Computed values

r²SCAN+rVV10//rev-vdW-DF2 gives the dissociation of adsorbed HCHO into adsorbed CH₂ and O on Rh(111) at an EtCp precoverage of 1.9 nm⁻² (supercell area of 1.57 nm²) (remark: the same calculation in rev-vdW-DF2 missed its lab check on clean surfaces' barriers; the slab's lower magnetic state isn't used) an activation energy from the adsorbed reactant of 1.12 eV and an activation energy of the reverse reaction from the separately adsorbed products of 1.35 eV.

RPBE//rev-vdW-DF2 predicts that the reaction Ni(CH3CH(CH2)CH3)Cl* → Ni(CH3C(CH2)CH3)Cl* + H* on Al-terminated NiAl(100) (remark: the barrier may be too low, as DFT didn't follow the whole path) has an activation energy from the adsorbed reactant of 0.38 eV.

r²SCAN+rVV10//rev-vdW-DF2 predicts that Ir(PF₃)(ads) → Ir(ads) + PF₃(ads) on IrSi(011) (b < a < c), Si termination, Si precoverage 16.5 nm⁻² (supercell area of 1.57 nm²) (remark: the same calculation in rev-vdW-DF2 missed its lab check on clean surfaces' barriers; the surface itself rearranges; the layer rearranges into a higher form than its reference, and a lower one may exist; only an estimate, as no saddle converged) has an activation energy from the adsorbed reactant of 1.43 eV.

optB88-vdW//rev-vdW-DF2 gives the reaction CO2* → CO* + O* on Ni/Si-terminated NiSi(111) precovered with 8.6 CO per nm² (1.16 nm² cell) (remark: the same calculation in rev-vdW-DF2 missed its lab check on clean surfaces' barriers; the layer rearranges into a higher form than its reference, and a lower one may exist) an activation energy from the adsorbed reactant of 0.34 eV.

optB88-vdW//rev-vdW-DF2 gives cyclo[C(CH₃)(NCH₃)N(CH₃)Si]* → SiC(CH₃)(NCH₃)₂* on Co(0001) (remark: the same calculation in rev-vdW-DF2 missed its lab check; an earlier saddle may be higher; only an estimate, as no saddle converged) an activation energy from the adsorbed reactant of 0.71 eV.

optB88-vdW//rev-vdW-DF2 gives the H-elimination step cyclo[CCH(O)CH₂CH₂CHCHCH₂CH₂]* → cyclo[CCH(O)CH₂CH₂CCHCH₂CH₂]* + H* on an Ir(100) slab (remark: the same calculation in rev-vdW-DF2 missed its lab check) an activation energy from the adsorbed reactant of 0.12 eV.

optB88-vdW//rev-vdW-DF2 predicts that the reaction MoH2Cp2* → MoH2(cyclo[CCHCHCHCH])(Cp)* + H* on Si-terminated tetragonal MoSi2(112) precovered with 6.1 Cl per nm² (supercell area of 1.65 nm²) (remark: the same calculation in rev-vdW-DF2 missed its lab check on clean surfaces' barriers; the surface itself rearranges; includes a transfer of charge that depends on the cell, and is probably overstated; the layer rearranges into a higher form than its reference, and a lower one may exist; the search may have missed a lower arrangement of the layer; may include a further rebuilding of the surface) has an activation energy from the adsorbed reactant of 1.95 eV.

rev-vdW-DF2 predicts that the reaction HCOOH* → COOH* + H* on Ru(10-15) precovered with 8.9 CO per nm² (1.35 nm² cell) (remark: this method missed its lab check on clean surfaces' barriers; the layer rearranges into a higher form than its reference, and a lower one may exist; the barrier may be too high, as the path starts above the reactants' lowest state; the search may have missed a lower arrangement of the layer) has an activation energy from the adsorbed reactant of 0.57 eV and an activation energy of the reverse reaction from the separately adsorbed products of 0.64 eV.

RPBE//rev-vdW-DF2 gives cyclo[C(CH₂CH₂)CHCHCHCH]* → cyclo[C(CHCH₂)CHCHCHCH]* + H* on Al/Ru-terminated RuAl(110) an activation energy from the adsorbed reactant of 0.31 eV.

RPBE//rev-vdW-DF2 predicts that the elementary step SiH₂I₂* → SiH₂I* + I* on CoSi₂(111) (Si termination) with 1,4-diisopropyl-1,4-diazabutadiene pre-adsorbed at 0.7 per nm² (1.49 nm² cell, iPr-dad: 1,4-diisopropyl-1,4-diazabutadiene) (remark: DFT didn't follow the whole path; the reactant is unbound in this method, so this means little) has an activation energy from the adsorbed reactant of 0.81 eV.

r²SCAN+rVV10//rev-vdW-DF2 predicts that *CH₃C(CH₃)N → *CH₃CCH₃ + *N on Ni₂Al₃(10-11) (Al-terminated) (remark: the same calculation in rev-vdW-DF2 missed its lab check) has an activation energy from the adsorbed reactant of 0.75 eV.

optB88-vdW//rev-vdW-DF2 gives Rh(CH₂CHCH₂)(CO)* → Rh(CH₂CHCH₂)* + CO* over RhSi(011) in the MnP structure type (b < a < c), Si-terminated, carrying 15.2 Si/nm² (supercell area of 1.58 nm²) (remark: the same calculation in rev-vdW-DF2 missed its lab check on clean surfaces' barriers; the surface itself rearranges) an activation energy from the adsorbed reactant of 0.31 eV and an activation energy of the reverse reaction from the separately adsorbed products of 0.51 eV.

rev-vdW-DF2 gives the reaction HfCp(NH)* → Hf(NH)* + (Cp)* on Hf/N-terminated HfN(100) (remark: this method missed its lab check) an activation energy from the adsorbed reactant of 1.59 eV.

RPBE//rev-vdW-DF2 gives the reaction AlH2(Me-amd)* → AlH2* + Me-amd* on Al/Cu-terminated θ-CuAl2(101) (Me-amd: N,N'-dimethylacetamidinate) an activation energy from the adsorbed reactant of 0.31 eV and a TS energy vs. gas-phase reactant of 0.07 eV.

r²SCAN+rVV10//rev-vdW-DF2 predicts that SiH₂Cl₂* → SiHCl₂* + H* on Si-terminated PtSi(011) (b < a < c) with 17.7 Pt nm⁻² preadsorbed (supercell area of 1.58 nm²) (remark: the same calculation in rev-vdW-DF2 missed its lab check on clean surfaces' barriers; an adsorbed state may be short-lived; it may split as it lands) has an activation energy from the adsorbed reactant of 0.03 eV.

RPBE//rev-vdW-DF2 gives the reaction Ta(CH₃)₃Cl₂* → Ta(CH₂)(CH₃)₂Cl₂* + H* on Si-terminated TaSi₂(10-12) precovered with 6.5 CH₃ per nm² (supercell area of 1.53 nm²) (remark: the surface itself rearranges; the layer rearranges into a higher form than its reference, and a lower one may exist; a lower path, on which other bonds change too, may exist; the reactant is unbound in this method, so this means little) an activation energy from the adsorbed reactant of 3.91 eV.